First-principles data

| compound | case | theory | remark | result |
|---|---|---|---|---|
| the reaction COH* → CO* + H* on Ru(10-11) | - | harmonic transition-state theory on rev-vdW-DF2 | this method missed its lab check on barriers | log₁₀ of the forward rate constant k_f (s⁻¹) at 200 °C 4.7; log₁₀ of the forward rate constant k_f (s⁻¹) at 300 °C 6.2; log₁₀ of the forward rate constant k_f (s⁻¹) at 400 °C 7.3; log₁₀(k_−1/s⁻¹), reverse step, per site with θ = 1 for each reacting adsorbate, T = 300 °C 0.0 |
| surface reaction CH3OH_ads → CH3_ads + OH_ads over Mo(110) | - | harmonic transition-state theory on rev-vdW-DF2 | this method missed its lab check on barriers; a lower path, on which other bonds change too, may exist | log₁₀ of the forward rate constant k_f (s⁻¹) at 200 °C 3.6; log₁₀ of the forward rate constant k_f (s⁻¹) at 300 °C 5.3; log₁₀ of the forward rate constant k_f (s⁻¹) at 400 °C 6.5; log₁₀(k_−1/s⁻¹), reverse step, per site with θ = 1 for each reacting adsorbate, T = 300 °C -11.9; log10 of the fraction of gas-phase collisions with the surface that lead to reaction at 300 °C -3.8 |
| the reaction CHCH(C)O* → CHCHO* + C* on Rh(211) | - | harmonic transition-state theory on optB88-vdW//rev-vdW-DF2 | the same calculation in rev-vdW-DF2 missed its lab check on barriers | log₁₀ of the forward rate constant k_f (s⁻¹) at 200 °C 9.1; log₁₀ of the forward rate constant k_f (s⁻¹) at 300 °C 9.8; log₁₀ of the forward rate constant k_f (s⁻¹) at 400 °C 10.4; log₁₀(k_−1/s⁻¹), reverse step, per site with θ = 1 for each reacting adsorbate, T = 300 °C 0.9 |
| surface reaction SiOC(CH3)(CHC(CH3)(O))(ads) → acac(ads) + Si(ads) on Ir(211) | acac: acetylacetonate | harmonic transition-state theory on r2SCAN+rVV10//rev-vdW-DF2 | the same calculation in rev-vdW-DF2 missed its lab check on barriers; a much lower path may exist; an earlier saddle may be higher; no saddle, and the path may rise further | log₁₀ of the forward rate constant k_f (s⁻¹) at 200 °C -2.1; log₁₀ of the forward rate constant k_f (s⁻¹) at 300 °C 0.6; log₁₀ of the forward rate constant k_f (s⁻¹) at 400 °C 2.5; log₁₀(k_−1/s⁻¹), reverse step, per site with θ = 1 for each reacting adsorbate, T = 300 °C 2.0 |